Within r2SCAN+rVV10, the band of the antisymmetric Si-O stretch of OH bonded to Si (one mode per cell) at the reacting site before the step (O)2Hf(NEtMe)2* + H2O → (O)2Hf(NEtMe)(OH)* + HNEtMe (earlier: Hf(NEtMe)4 binds at O-H and loses NEtMe as HNEtMe, then the grafted group loses NEtMe as HNEtMe to another O-H) on amorphous SiO₂ with a surface OH density of 4.1 nm⁻² (supercell cross-section 1.5 nm²) (remark: not checked against measurements; one small patch, and a learned potential made the glass) is found to have an infrared intensity (per cell, field normal to the surface) of 15 km/mol.
Within r2SCAN+rVV10, the band of the umbrella of SiH3 bonded to Si (one mode per cell) at the reacting site after the step SiH3CH3(g) → SiH3* + CH3* (at the two atoms of one dimer (bare Si and bare Si)) on otherwise H-terminated Si(001)-2×1 (supercell cross-section 2.4 nm²) (remark: not checked against measurements; the product may have lower forms) is found to have an infrared intensity (per cell, field normal to the surface) of 110 km/mol.